Calculated properties

CaF₂(111) on a Sr₂TiO₄(001) substrate | r2SCAN+rVV10 | work per unit area to separate the interface into two free surfaces 0.462 J m-2 | minimum distance across the interface d_min 2.46 angstrom | interface dipole (ID) 0.874 eV
Ru(101̄0) on a Pb₂ZrTiO₆(110) [perovskite (100)] substrate | r2SCAN+rVV10 (remark: this method failed a lab check: work of separation) | work per unit area to separate the interface into two free surfaces 2.06 J m-2